Simulation summary

Crystal	Case	Theory	Remark	Result
a-In–Ga–Zn–O with cation ratio In:Ga:Zn = 1:1:4	Zn atom (bonded to 4 O; 3.27 Å from the defect) at interstitial H (charge -1; as a hydroxyl; nearest metals Zn at 2.5 Å, Zn at 2.5 Å, In at 2.7 Å, Zn at 2.7 Å and Zn at 2.8 Å)	r²SCAN	such values missed their lab check; a learned potential made the glass; metals trap two of the electrons, and in HSE06 such forms are almost never as stable as charge +1; includes a lasting rearrangement of the glass	⁶⁷Zn NMR quadrupolar coupling parameter C_Q 11.2 MHz; electric-field-gradient (EFG) asymmetry η 0.33
a-In–Ga–Zn–O with cation ratio In:Ga:Zn = 2:1:3	Zn atom (bonded to 4 O; 3.65 Å from the defect) at interstitial H (charge -1; as H on metal; nearest metals Zn at 1.7 Å, Zn at 1.8 Å, Zn at 1.9 Å, Ga at 3.5 Å and In at 3.5 Å)	HSE06 on r2SCAN geometries	such values missed their lab check; a learned potential made the glass; usually not the lowest form at this charge; includes a lasting rearrangement of the glass; the sign means little, as η is near 1	⁶⁷Zn NMR quadrupolar coupling parameter C_Q -16.9 MHz
a-GaZnO (Ga:Zn = 1:5)	Zn atom (bonded to 4 O at 1.97 to 2.09 Å), quenched structure 4, no defects	HSE06 on r2SCAN geometries	such values missed their lab check; a learned potential made the glass; the sign means little, as η is near 1	⁶⁷Zn NMR quadrupolar coupling parameter C_Q -18.1 MHz
amorphous In-Ga-Zn oxide (In:Ga:Zn = 1:1:2)	Zn atom (bonded to 4 O; 3.21 Å from the defect) at an O vacancy holding one H (charge -1; as H on metal; the missing O was bonded to 1 In, 1 Ga and 1 Zn; nearest metals Ga at 1.7 Å, In at 2.2 Å, Zn at 2.4 Å, Zn at 3.1 Å and Zn at 3.2 Å)	HSE06 on r2SCAN geometries	such values missed their lab check; a learned potential made the glass; it may ionize in a larger cell; metals trap two of the electrons, and in HSE06 such forms are almost never as stable as charge +1	⁶⁷Zn NMR quadrupolar coupling parameter C_Q -20.4 MHz